Compound, Symmetry, System, Functional, Result
MgHfBi, -, "(100) slab, thickness ≈ 11 Å, indexed as {110} in the underlying tetragonal cell, Cd substituted for the outermost Mg", DFT-LDA, computed band gap 0.00 eV
Ta2Ru, I4/mmm, "(001) surface, 4.8 Å film", DFT (PBEsol), surface energy 3.62 J/m2
BaRh2In, R-3m, -, DFT (PBEsol), elastic constant C13 19.70 GPa; elastic constant C33 85.59 GPa; elastic constant C44 11.99 GPa; Poisson's ratio (Hill average) 0.321; longitudinal speed of sound in a polycrystal 3.730 km/s; transverse speed of sound in a polycrystal 1.914 km/s
Sr5Au4Ge, "P4/mmm, No. 123", -, HSE06 hybrid DFT, density of states within about 0.2 eV of the Fermi level 0.542 states/eV per atom
KFeAgF6, "C2, No. 5", "neutral F vacancy (site 1 of 3), 27-atom host supercell", r2SCAN meta-GGA, computed gap between filled and empty levels 0.186 eV
Mg3Rh3Bi, "R-3m, No. 166", "neutral Bi vacancy, 28-atom host supercell", r2SCAN meta-GGA, mean outward shift of the defect site's first shell of neighbours 0.037 Å; largest shift of a host atom 0.190 Å
VNiSi, Pnma, -, r2SCAN meta-GGA, energy of formation -0.60 eV/atom
NbWRuCo5, Pmm2, "neutral Co vacancy (site 2 of 5), 32-atom cell", HSE06 hybrid DFT, density of states within about 0.4 eV of the Fermi level 0.367 states/eV per atom